First-principles data

Calculations on MgNiIn (010) in Pnma (6.4 Å film) with rev-vdW-DF2 yield a work function of 4.09 eV.

Calculations on La3RhAl3Sn2 (10-10) in P-62m (6.4 Å film) with HSE06 yield a work function of 3.48 eV.

Calculations on the (110) surface of Ca2PdAu in Fm-3m (10.0 Å film) with HSE06 yield a work function of 2.79 eV.

With r²SCAN, we obtain for TiNi3Zn2 (110) in P4/mmm (3.8 Å film) a work function of 4.21 eV.